Computed values

Crystal & Method & Remark & ΔH‡ (298 K, singlet path, vs. separated reactants) [kJ mol⁻¹] \\
\hline
homogeneous gas-phase protolytic reaction between Al(CH$_3$)$_2$Cl and CH$_3$CH$_2$OH producing Al(CH$_3$CH$_2$O)(CH$_3$)Cl and CH$_4$ & r2SCAN-D4//ωB97X-D3(BJ) & the same calculation in ωB97M-V missed its lab check on activation energies & -43.9 \\